First-principles data

ordered Zr0.5Ti0.5O2 (P2/c) (-2% equibiaxial strain in (010)) was studied in r2SCAN meta-GGA, where its longest distance from O to its first shell of neighbours equals 1.934 Å and its strain normal to the (010) plane equals 2.357 %.